Simulation summary

- AuNa2KO2 (space group Pnnm, No. 58): DFT (r2SCAN) total magnetic moment per atom 0.00 μB per atom